Computed values

U2S3I2 (C2/m) | r²SCAN+rVV10 | magnetic moment 0.6 μB/atom
EuGd2O4 (Fd-3m) | r2SCAN meta-GGA | electrons per atom (filled shells, Gd 4f) 7.1 | band centre from the valence band top (filled shells, Gd 4f) -5.38 eV | electrons per atom (filled shells, O 2p) 4.9 | band centre from the valence band top (filled shells, O 2p) -4.97 eV
K2Zn2Be3F12 (P213) | HSE06 hybrid DFT | theoretical band gap 8.2 eV
Rb2TlMg2Br7 (I4/mmm) | r²SCAN+rVV10 shifted to the HSE06 gap | refractive index at 589 nm (across c) 1.88 | refractive index at 589 nm (along c) 1.87
NiIr3 (Cmmm) | r2SCAN meta-GGA | colour CIELAB (L*) 89 | colour CIELAB (a*) 0.00 | colour CIELAB (b*) 3 | colour CIELAB (C*) 3
Mg6Zn5Sn (Immm) | r2SCAN meta-GGA | interband ε2 (3 eV) 7.8 | interband ε2 (5 eV) 1.7
Fe2Sb3As (Pm) | r2SCAN meta-GGA | states at the Fermi level per eV per atom of its element (Fe 3d) 0.52 | states at the Fermi level per eV per atom of its element (Sb 5s) 0.012 | states at the Fermi level per eV per atom of its element (Sb 5p) 0.15 | states at the Fermi level per eV per atom of its element (As 4s) 0.009 | states at the Fermi level per eV per atom of its element (As 4p) 0.11
Ag3CoF6 (Immm) | HSE06 hybrid DFT | theoretical band gap 2.6 eV
Nb5Mo4Co (P4/mmm) | r2SCAN meta-GGA | interband ε2 (3 eV) 21 | interband ε2 (5 eV) 19
VCuZn (Cmme) | r2SCAN meta-GGA | plasma frequency 5.82 eV | rms Fermi velocity 5.36 ×10⁵ m/s | resistivity times mean free path 8.82 ×10⁻¹⁶ Ω m² | lowest plasma frequency 4.34 eV | highest plasma frequency 6.62 eV | resistivity times mean free path along best axis 6.80 ×10⁻¹⁶ Ω m²
Lu3PO3 (C2/m) | r2SCAN meta-GGA | energy above hull 110 meV/atom | cohesive energy 6.72 eV/atom | density 8.99 g/cm³
BaCd(SeO3)2 (Pnma) | HSE06 hybrid DFT | theoretical band gap 4.6 eV